Relaxed structures from a DFT study of a neutral Te atom on Si's site in clean Si(001)-2×1, strained by +1.5% in its plane

They can include metastable forms and reference structures, such as a clean host or a free molecule. Learned potentials proposed many of the starting structures, and made any amorphous part.

A slab (H32Si223Te), relaxed in r2SCAN+rVV10 with the first 64 atoms held:
256
Lattice="15.6054 0 0 0 15.6054 0 0 0 30" pbc="T T F"
H 1.144 1.951 6
H 2.758 1.951 6
H 5.045 1.951 6
H 6.659 1.951 6
H 8.946 1.951 6
H 10.56 1.951 6
H 12.848 1.951 6
H 14.462 1.951 6
H 1.144 5.852 6
H 2.758 5.852 6
H 5.045 5.852 6
H 6.659 5.852 6
H 8.946 5.852 6
H 10.56 5.852 6
H 12.848 5.852 6
H 14.462 5.852 6
H 1.144 9.753 6
H 2.758 9.753 6
H 5.045 9.753 6
H 6.659 9.753 6
H 8.946 9.753 6
H 10.56 9.753 6
H 12.848 9.753 6
H 14.462 9.753 6
H 1.144 13.655 6
H 2.758 13.655 6
H 5.045 13.655 6
H 6.659 13.655 6
H 8.946 13.655 6
H 10.56 13.655 6
H 12.848 13.655 6
H 14.462 13.655 6
Si 0 1.951 6.955
Si 3.901 1.951 6.955
Si 7.803 1.951 6.955
Si 11.704 1.951 6.955
Si 0 5.852 6.955
Si 3.901 5.852 6.955
Si 7.803 5.852 6.955
Si 11.704 5.852 6.955
Si 0 9.753 6.955
Si 3.901 9.753 6.955
Si 7.803 9.753 6.955
Si 11.704 9.753 6.955
Si 0 13.655 6.955
Si 3.901 13.655 6.955
Si 7.803 13.655 6.955
Si 11.704 13.655 6.955
Si 0 0 8.3
Si 3.901 0 8.3
Si 7.803 0 8.3
Si 11.704 0 8.3
Si 0 3.901 8.3
Si 3.901 3.901 8.3
Si 7.803 3.901 8.3
Si 11.704 3.901 8.3
Si 0 7.803 8.3
Si 3.901 7.803 8.3
Si 7.803 7.803 8.3
Si 11.704 7.803 8.3
Si 0 11.704 8.3
Si 3.901 11.704 8.3
Si 7.803 11.704 8.3
Si 11.704 11.704 8.3
Si 1.951 0.001 9.638
Si 5.852 0 9.646
Si 9.754 0 9.638
Si 13.655 0 9.646
Si 1.95 3.901 9.639
Si 5.852 3.901 9.646
Si 9.753 3.901 9.639
Si 13.655 3.901 9.646
Si 1.951 7.803 9.639
Si 5.852 7.803 9.646
Si 9.754 7.803 9.639
Si 13.655 7.803 9.646
Si 1.95 11.703 9.638
Si 5.852 11.704 9.646
Si 9.753 11.704 9.638
Si 13.655 11.704 9.646
Si 1.951 1.951 10.98
Si 5.851 1.951 10.993
Si 9.753 1.951 10.979
Si 13.656 1.951 10.993
Si 1.951 5.852 10.979
Si 5.851 5.852 10.993
Si 9.753 5.852 10.979
Si 13.655 5.852 10.993
Si 1.951 9.753 10.98
Si 5.851 9.753 10.993
Si 9.753 9.753 10.979
Si 13.655 9.753 10.993
Si 1.951 13.655 10.975
Si 5.851 13.655 10.992
Si 9.753 13.655 10.978
Si 13.656 13.655 10.992
Si 0.008 1.95 12.331
Si 7.81 1.949 12.329
Si 11.696 1.95 12.329
Si 3.893 1.951 12.331
Si 0.009 5.852 12.33
Si 3.892 5.852 12.33
Si 7.811 5.852 12.329
Si 11.696 5.852 12.329
Si 0.008 9.753 12.331
Si 3.893 9.754 12.331
Si 7.81 9.754 12.329
Si 11.696 9.755 12.329
Si 0.011 13.654 12.327
Si 3.89 13.655 12.327
Si 7.811 13.655 12.327
Si 11.696 13.654 12.327
Si 3.884 -0.001 13.672
Si 11.69 -0.001 13.672
Si 0.016 3.902 13.674
Si 3.891 3.903 13.675
Si 7.816 3.901 13.671
Si 11.697 3.901 13.673
Si 0.011 7.801 13.675
Si 3.885 7.802 13.674
Si 7.81 7.803 13.673
Si 11.69 7.803 13.671
Si 0.017 11.705 13.672
Si 3.888 11.707 13.672
Si 7.816 11.705 13.672
Si 11.696 11.706 13.673
Si 0.013 15.602 13.673
Si 7.811 15.604 13.673
Si 1.949 -0.001 15.048
Si 1.954 3.901 15.048
Si 5.856 3.901 14.99
Si 9.756 3.897 15.04
Si 13.659 3.9 14.992
Si 1.948 7.803 15.048
Si 5.847 7.804 14.992
Si 9.75 7.807 15.04
Si 13.65 7.803 14.99
Si 1.953 11.704 15.047
Si 5.852 11.712 14.986
Si 9.756 11.709 15.041
Si 13.661 11.71 14.988
Si 5.845 15.599 14.988
Si 9.75 15.601 15.041
Si 13.654 15.597 14.986
Si 5.841 1.945 16.315
Si 13.669 1.942 16.314
Si 5.847 5.851 16.325
Si 13.659 5.853 16.325
Si 5.838 9.762 16.314
Si 13.665 9.759 16.315
Si 5.851 13.655 16.329
Si 13.656 13.654 16.329
Si 9.754 1.947 16.394
Si 1.952 1.951 16.404
Si 1.951 5.852 16.403
Si 9.753 5.852 16.39
Si 1.949 9.752 16.404
Si 9.752 9.757 16.394
Si 1.951 13.655 16.403
Si 9.753 13.655 16.404
Si 3.942 1.949 17.711
Si 7.754 1.928 17.689
Si 11.756 1.924 17.685
Si 15.568 1.946 17.711
Si 3.941 5.851 17.713
Si 7.768 5.852 17.699
Si 11.738 5.852 17.698
Si 15.566 5.853 17.712
Si 3.939 9.757 17.711
Si 7.75 9.78 17.686
Si 11.752 9.776 17.689
Si 15.565 9.754 17.711
Si 3.94 13.652 17.71
Si 7.763 13.656 17.711
Si 11.743 13.653 17.711
Si 15.567 13.657 17.71
Si 7.693 3.884 19.023
Si 11.789 3.881 19.015
Si 7.718 7.823 19.016
Si 11.813 7.819 19.023
Si 15.574 -0.001 19.059
Si 3.936 3.901 19.057
Si 15.536 3.9 19.052
Si 3.971 7.803 19.052
Si 15.57 7.802 19.056
Si 3.933 11.704 19.059
Si 7.727 11.709 19.062
Si 11.742 11.706 19.061
Si 15.533 11.706 19.052
Si 3.974 15.603 19.052
Si 7.764 15.603 19.062
Si 11.779 15.601 19.061
Si 9.743 3.657 20.136
Si 9.764 8.048 20.138
Si 1.927 3.896 20.285
Si 1.975 7.806 20.284
Si 1.922 11.705 20.284
Si 9.73 11.726 20.288
Si 1.979 15.603 20.284
Si 9.776 15.585 20.288
Si 5.824 3.889 20.53
Si 13.639 3.891 20.526
Si 5.867 7.812 20.526
Si 13.683 7.814 20.529
Si 5.823 11.708 20.519
Si 13.635 11.709 20.514
Si 5.872 15.6 20.515
Si 13.683 15.601 20.518
Te 9.754 5.852 21.5
Si 1.953 1.947 21.594
Si 1.95 5.851 21.584
Si 1.949 9.755 21.593
Si 1.951 13.654 21.594
Si 9.753 13.655 21.609
Si 9.76 1.879 21.655
Si 9.75 9.826 21.653
Si 5.841 1.937 21.911
Si 13.669 1.944 21.913
Si 13.685 5.85 21.905
Si 5.821 5.853 21.906
Si 5.838 9.76 21.914
Si 13.667 9.766 21.91
Si 5.843 13.655 21.909
Si 13.662 13.654 21.908
Si 3.775 1.847 23.128
Si 11.612 1.852 23.145
Si 0.131 2.047 23.125
Si 7.902 2.025 23.131
Si 0.14 5.749 23.13
Si 3.76 5.953 23.129
Si 3.77 9.655 23.126
Si 11.607 9.68 23.131
Si 0.126 9.853 23.127
Si 7.897 9.852 23.142
Si 0.123 13.556 23.122
Si 7.912 13.559 23.117
Si 3.777 13.755 23.125
Si 11.594 13.751 23.116
Si 7.806 5.772 23.286
Si 11.7 5.93 23.285
Si 2.904 3.895 23.843
Si 0.994 7.806 23.845
Si 2.906 11.708 23.842
Si 10.716 11.718 23.824
Si 0.998 15.601 23.838
Si 8.794 15.592 23.823
Si 10.724 3.871 23.877
Si 8.783 7.833 23.873
Si 0.679 3.894 24.543
Si 8.485 3.869 24.547
Si 3.22 7.806 24.544
Si 11.021 7.835 24.542
Si 0.681 11.707 24.529
Si 8.494 11.713 24.515
Si 3.222 15.602 24.538
Si 11.015 15.596 24.518

A slab (H32Si223Te), relaxed in r2SCAN+rVV10 with the first 64 atoms held:
256
Lattice="15.6054 0 0 0 15.6054 0 0 0 30" pbc="T T F"
H 1.144 1.951 6
H 2.758 1.951 6
H 5.045 1.951 6
H 6.659 1.951 6
H 8.946 1.951 6
H 10.56 1.951 6
H 12.848 1.951 6
H 14.462 1.951 6
H 1.144 5.852 6
H 2.758 5.852 6
H 5.045 5.852 6
H 6.659 5.852 6
H 8.946 5.852 6
H 10.56 5.852 6
H 12.848 5.852 6
H 14.462 5.852 6
H 1.144 9.753 6
H 2.758 9.753 6
H 5.045 9.753 6
H 6.659 9.753 6
H 8.946 9.753 6
H 10.56 9.753 6
H 12.848 9.753 6
H 14.462 9.753 6
H 1.144 13.655 6
H 2.758 13.655 6
H 5.045 13.655 6
H 6.659 13.655 6
H 8.946 13.655 6
H 10.56 13.655 6
H 12.848 13.655 6
H 14.462 13.655 6
Si 0 1.951 6.955
Si 3.901 1.951 6.955
Si 7.803 1.951 6.955
Si 11.704 1.951 6.955
Si 0 5.852 6.955
Si 3.901 5.852 6.955
Si 7.803 5.852 6.955
Si 11.704 5.852 6.955
Si 0 9.753 6.955
Si 3.901 9.753 6.955
Si 7.803 9.753 6.955
Si 11.704 9.753 6.955
Si 0 13.655 6.955
Si 3.901 13.655 6.955
Si 7.803 13.655 6.955
Si 11.704 13.655 6.955
Si 0 0 8.3
Si 3.901 0 8.3
Si 7.803 0 8.3
Si 11.704 0 8.3
Si 0 3.901 8.3
Si 3.901 3.901 8.3
Si 7.803 3.901 8.3
Si 11.704 3.901 8.3
Si 0 7.803 8.3
Si 3.901 7.803 8.3
Si 7.803 7.803 8.3
Si 11.704 7.803 8.3
Si 0 11.704 8.3
Si 3.901 11.704 8.3
Si 7.803 11.704 8.3
Si 11.704 11.704 8.3
Si 1.95 0 9.639
Si 5.852 0 9.646
Si 9.753 0 9.639
Si 13.655 0 9.645
Si 1.951 3.901 9.639
Si 5.852 3.901 9.646
Si 9.754 3.901 9.639
Si 13.655 3.901 9.646
Si 1.95 7.803 9.639
Si 5.852 7.803 9.646
Si 9.753 7.803 9.639
Si 13.655 7.803 9.646
Si 1.951 11.705 9.639
Si 5.852 11.705 9.646
Si 9.754 11.705 9.639
Si 13.655 11.705 9.646
Si 13.655 1.949 10.992
Si 1.95 1.95 10.98
Si 5.852 1.95 10.993
Si 9.754 1.95 10.98
Si 1.949 5.852 10.979
Si 5.852 5.852 10.992
Si 9.755 5.852 10.979
Si 13.655 5.852 10.992
Si 1.949 9.754 10.979
Si 5.852 9.754 10.992
Si 9.755 9.754 10.979
Si 13.655 9.753 10.992
Si 1.95 13.655 10.98
Si 5.852 13.655 10.993
Si 9.754 13.655 10.98
Si 13.655 13.656 10.992
Si 0.007 1.948 12.33
Si 3.893 1.948 12.329
Si 7.811 1.948 12.329
Si 11.697 1.948 12.33
Si 7.811 5.849 12.327
Si 0.007 5.851 12.33
Si 3.893 5.851 12.327
Si 11.697 5.852 12.33
Si 0.007 9.754 12.33
Si 3.892 9.755 12.328
Si 7.811 9.755 12.328
Si 11.697 9.754 12.33
Si 0.007 13.657 12.33
Si 3.893 13.658 12.329
Si 7.811 13.656 12.329
Si 11.697 13.657 12.33
Si 0.013 0 13.677
Si 3.891 0 13.678
Si 7.818 -0.001 13.675
Si 11.696 0 13.677
Si 0.004 3.899 13.672
Si 3.884 3.9 13.671
Si 7.813 3.9 13.672
Si 11.695 3.9 13.672
Si 0.01 7.802 13.672
Si 3.889 7.803 13.669
Si 7.821 7.802 13.668
Si 11.699 7.803 13.674
Si 0.004 11.706 13.673
Si 3.884 11.706 13.671
Si 7.813 11.705 13.673
Si 11.695 11.706 13.672
Si 1.953 0 15.047
Si 5.856 0 14.994
Si 9.756 0 15.046
Si 13.658 0 14.997
Si 1.943 3.891 15.038
Si 5.847 3.892 14.987
Si 9.755 3.891 15.037
Si 13.651 3.899 14.998
Si 1.951 7.803 15.04
Si 5.857 7.803 14.98
Si 9.758 7.803 15.041
Si 13.659 7.803 14.998
Si 1.943 11.715 15.038
Si 5.847 11.714 14.988
Si 9.755 11.715 15.037
Si 13.651 11.706 14.998
Si 5.851 1.948 16.331
Si 13.654 1.949 16.331
Si 5.851 5.852 16.309
Si 13.656 5.852 16.331
Si 5.851 9.753 16.308
Si 13.656 9.754 16.331
Si 5.851 13.657 16.331
Si 13.654 13.656 16.332
Si 1.947 1.949 16.405
Si 9.756 1.949 16.404
Si 1.929 5.845 16.387
Si 9.774 5.845 16.386
Si 1.929 9.76 16.387
Si 9.774 9.761 16.386
Si 1.946 13.657 16.405
Si 9.756 13.657 16.404
Si 3.939 1.941 17.709
Si 7.763 1.944 17.708
Si 11.743 1.947 17.713
Si 15.564 1.949 17.713
Si 3.933 5.803 17.676
Si 7.77 5.8 17.675
Si 11.748 5.847 17.717
Si 15.563 5.848 17.721
Si 3.933 9.801 17.677
Si 7.769 9.807 17.675
Si 11.748 9.758 17.718
Si 15.563 9.758 17.72
Si 3.939 13.663 17.709
Si 7.764 13.662 17.709
Si 11.742 13.657 17.714
Si 15.564 13.657 17.714
Si 3.727 7.802 18.904
Si 7.942 7.804 18.897
Si 3.929 0 19.067
Si 7.732 0.001 19.063
Si 11.736 0 19.06
Si 15.534 0 19.059
Si 3.957 3.885 19.065
Si 7.783 3.885 19.069
Si 11.777 3.896 19.06
Si 15.565 3.896 19.06
Si 11.763 7.802 19.054
Si 15.525 7.803 19.062
Si 3.957 11.72 19.065
Si 7.784 11.722 19.069
Si 11.777 11.708 19.06
Si 15.565 11.708 19.06
Si 1.922 -0.001 20.297
Si 9.73 0 20.291
Si 1.962 3.886 20.293
Si 9.785 3.888 20.3
Si 9.784 7.804 20.326
Si 1.963 11.716 20.293
Si 9.785 11.717 20.301
Si 1.886 7.801 20.35
Si 5.826 0.001 20.516
Si 13.629 0 20.512
Si 5.876 3.845 20.504
Si 13.676 3.898 20.521
Te 5.827 7.803 20.547
Si 13.635 7.803 20.53
Si 13.676 11.707 20.521
Si 5.876 11.762 20.504
Si 1.947 1.944 21.608
Si 9.751 1.941 21.61
Si 1.954 5.819 21.615
Si 9.754 5.833 21.605
Si 1.958 9.783 21.617
Si 9.756 9.773 21.608
Si 1.946 13.659 21.607
Si 9.75 13.665 21.609
Si 5.847 1.926 21.933
Si 13.652 1.945 21.903
Si 13.652 5.848 21.908
Si 13.652 9.758 21.91
Si 5.846 13.681 21.933
Si 13.651 13.66 21.903
Si 5.865 5.612 22.099
Si 5.867 9.994 22.099
Si 0.109 1.848 23.12
Si 7.926 1.842 23.135
Si 3.771 2.046 23.133
Si 11.59 2.041 23.123
Si 11.583 5.763 23.129
Si 0.115 5.922 23.127
Si 0.117 9.68 23.126
Si 11.585 9.85 23.132
Si 3.77 13.56 23.133
Si 11.588 13.57 23.122
Si 0.109 13.753 23.12
Si 7.924 13.764 23.135
Si 3.739 5.719 23.18
Si 7.974 5.937 23.173
Si 7.974 9.667 23.175
Si 3.742 9.887 23.184
Si 2.895 0 23.828
Si 10.709 0.004 23.835
Si 0.978 3.881 23.848
Si 10.713 7.806 23.847
Si 0.978 11.72 23.85
Si 8.816 3.872 23.86
Si 2.95 7.803 23.865
Si 8.813 11.733 23.861
Si 11.045 3.898 24.528
Si 0.712 7.801 24.481
Si 11.041 11.716 24.528
Si 0.673 15.603 24.519
Si 8.486 0 24.55
Si 3.2 3.863 24.588
Si 8.487 7.802 24.588
Si 3.201 11.743 24.589

A slab (H32Si223Te), relaxed in r2SCAN+rVV10 with the first 64 atoms held:
256
Lattice="15.6054 0 0 0 15.6054 0 0 0 30" pbc="T T F"
H 1.144 1.951 6
H 2.758 1.951 6
H 5.045 1.951 6
H 6.659 1.951 6
H 8.946 1.951 6
H 10.56 1.951 6
H 12.848 1.951 6
H 14.462 1.951 6
H 1.144 5.852 6
H 2.758 5.852 6
H 5.045 5.852 6
H 6.659 5.852 6
H 8.946 5.852 6
H 10.56 5.852 6
H 12.848 5.852 6
H 14.462 5.852 6
H 1.144 9.753 6
H 2.758 9.753 6
H 5.045 9.753 6
H 6.659 9.753 6
H 8.946 9.753 6
H 10.56 9.753 6
H 12.848 9.753 6
H 14.462 9.753 6
H 1.144 13.655 6
H 2.758 13.655 6
H 5.045 13.655 6
H 6.659 13.655 6
H 8.946 13.655 6
H 10.56 13.655 6
H 12.848 13.655 6
H 14.462 13.655 6
Si 0 1.951 6.955
Si 3.901 1.951 6.955
Si 7.803 1.951 6.955
Si 11.704 1.951 6.955
Si 0 5.852 6.955
Si 3.901 5.852 6.955
Si 7.803 5.852 6.955
Si 11.704 5.852 6.955
Si 0 9.753 6.955
Si 3.901 9.753 6.955
Si 7.803 9.753 6.955
Si 11.704 9.753 6.955
Si 0 13.655 6.955
Si 3.901 13.655 6.955
Si 7.803 13.655 6.955
Si 11.704 13.655 6.955
Si 0 0 8.3
Si 3.901 0 8.3
Si 7.803 0 8.3
Si 11.704 0 8.3
Si 0 3.901 8.3
Si 3.901 3.901 8.3
Si 7.803 3.901 8.3
Si 11.704 3.901 8.3
Si 0 7.803 8.3
Si 3.901 7.803 8.3
Si 7.803 7.803 8.3
Si 11.704 7.803 8.3
Si 0 11.704 8.3
Si 3.901 11.704 8.3
Si 7.803 11.704 8.3
Si 11.704 11.704 8.3
Si 1.951 0 9.639
Si 5.852 0 9.646
Si 9.754 0 9.639
Si 13.655 0 9.645
Si 1.95 3.901 9.639
Si 5.852 3.901 9.646
Si 9.753 3.901 9.639
Si 13.655 3.901 9.646
Si 1.951 7.803 9.639
Si 5.852 7.803 9.646
Si 9.754 7.803 9.639
Si 13.655 7.803 9.646
Si 1.95 11.705 9.639
Si 5.852 11.705 9.646
Si 9.753 11.705 9.639
Si 13.654 11.705 9.646
Si 13.655 1.949 10.992
Si 1.95 1.951 10.98
Si 5.852 1.95 10.993
Si 9.754 1.95 10.98
Si 1.949 5.852 10.979
Si 5.852 5.852 10.992
Si 9.755 5.852 10.979
Si 13.655 5.852 10.992
Si 1.949 9.754 10.979
Si 5.852 9.754 10.992
Si 9.755 9.754 10.979
Si 13.655 9.753 10.992
Si 1.95 13.655 10.98
Si 5.852 13.655 10.993
Si 9.754 13.655 10.98
Si 13.654 13.656 10.992
Si 0.006 1.948 12.33
Si 3.893 1.949 12.329
Si 7.811 1.948 12.329
Si 11.697 1.948 12.33
Si 0.007 5.851 12.33
Si 3.893 5.85 12.327
Si 7.812 5.85 12.328
Si 11.697 5.851 12.33
Si 0.007 9.754 12.33
Si 3.893 9.756 12.327
Si 7.811 9.755 12.328
Si 11.697 9.755 12.33
Si 0.006 13.657 12.33
Si 3.893 13.657 12.329
Si 7.811 13.657 12.329
Si 11.697 13.657 12.33
Si 0.008 0 13.677
Si 3.886 0 13.676
Si 7.812 0 13.677
Si 11.691 0 13.677
Si 0.009 3.899 13.671
Si 3.891 3.9 13.673
Si 7.819 3.9 13.671
Si 11.7 3.899 13.672
Si 0.005 7.802 13.674
Si 3.883 7.803 13.667
Si 7.815 7.802 13.669
Si 11.693 7.803 13.672
Si 0.008 11.705 13.672
Si 3.891 11.706 13.672
Si 7.819 11.705 13.671
Si 11.7 11.706 13.673
Si 1.948 0 15.046
Si 5.847 0 14.994
Si 9.751 0 15.047
Si 13.651 0 14.997
Si 1.949 3.891 15.037
Si 5.857 3.892 14.987
Si 9.76 3.891 15.038
Si 13.658 3.899 14.998
Si 1.946 7.803 15.04
Si 5.847 7.803 14.98
Si 9.752 7.803 15.04
Si 13.65 7.803 14.998
Si 1.949 11.715 15.037
Si 5.857 11.714 14.987
Si 9.76 11.714 15.038
Si 13.658 11.706 14.998
Si 5.852 1.949 16.331
Si 13.656 1.949 16.332
Si 5.853 5.852 16.308
Si 13.653 5.852 16.331
Si 5.852 9.754 16.308
Si 13.653 9.754 16.331
Si 5.852 13.657 16.331
Si 13.655 13.656 16.332
Si 1.948 1.949 16.404
Si 9.757 1.949 16.405
Si 1.929 5.845 16.386
Si 9.775 5.845 16.387
Si 1.929 9.76 16.386
Si 9.775 9.76 16.387
Si 1.948 13.657 16.404
Si 9.757 13.656 16.405
Si 3.94 1.943 17.709
Si 7.765 1.942 17.709
Si 11.745 1.948 17.714
Si 15.567 1.948 17.714
Si 3.934 5.798 17.675
Si 7.77 5.804 17.676
Si 11.746 5.848 17.72
Si 15.561 5.847 17.718
Si 3.933 9.806 17.675
Si 7.77 9.802 17.676
Si 11.746 9.757 17.721
Si 15.561 9.759 17.717
Si 3.94 13.661 17.708
Si 7.765 13.664 17.709
Si 11.745 13.656 17.713
Si 15.566 13.658 17.714
Si 3.761 7.802 18.897
Si 7.976 7.803 18.904
Si 3.971 -0.001 19.062
Si 7.774 0 19.067
Si 11.776 0 19.059
Si 15.572 0 19.06
Si 3.92 3.884 19.069
Si 7.746 3.886 19.065
Si 11.745 3.897 19.06
Si 15.532 3.897 19.06
Si 11.784 7.802 19.062
Si 15.546 7.803 19.054
Si 3.92 11.721 19.069
Si 7.746 11.72 19.065
Si 11.744 11.709 19.06
Si 15.532 11.709 19.06
Si 1.974 0 20.291
Si 9.782 0 20.297
Si 1.918 3.889 20.301
Si 9.741 3.888 20.292
Si 1.919 7.802 20.326
Si 9.816 7.803 20.35
Si 1.918 11.717 20.301
Si 9.741 11.719 20.293
Si 5.877 -0.001 20.516
Si 13.68 0 20.513
Si 5.828 3.844 20.503
Si 13.633 3.898 20.521
Te 5.876 7.802 20.547
Si 13.674 7.802 20.53
Si 13.633 11.707 20.521
Si 5.827 11.76 20.504
Si 1.953 1.941 21.609
Si 9.758 1.946 21.607
Si 1.948 5.834 21.607
Si 9.746 5.821 21.616
Si 1.949 9.772 21.606
Si 9.747 9.786 21.615
Si 1.953 13.665 21.609
Si 9.757 13.661 21.608
Si 5.857 1.925 21.932
Si 13.658 1.946 21.904
Si 13.658 5.847 21.91
Si 13.658 9.758 21.909
Si 5.856 13.68 21.933
Si 13.658 13.66 21.904
Si 5.836 5.612 22.098
Si 5.837 9.993 22.099
Si 3.779 1.843 23.134
Si 11.595 1.851 23.121
Si 0.116 2.037 23.122
Si 7.933 2.046 23.132
Si 0.12 5.758 23.133
Si 11.587 5.921 23.124
Si 11.587 9.685 23.124
Si 0.12 9.843 23.13
Si 0.115 13.567 23.122
Si 7.932 13.56 23.133
Si 3.779 13.763 23.135
Si 11.595 13.756 23.122
Si 7.962 5.718 23.182
Si 3.729 5.94 23.174
Si 3.73 9.666 23.175
Si 7.962 9.888 23.182
Si 0.996 -0.001 23.834
Si 8.806 0 23.828
Si 10.723 3.883 23.849
Si 0.994 7.8 23.848
Si 10.723 11.724 23.848
Si 2.891 3.873 23.86
Si 8.746 7.803 23.868
Si 2.891 11.732 23.861
Si 3.219 0 24.549
Si 11.028 0.001 24.519
Si 0.664 3.891 24.528
Si 10.986 7.804 24.468
Si 0.662 11.711 24.524
Si 8.5 3.863 24.59
Si 3.22 7.803 24.595
Si 8.5 11.743 24.59
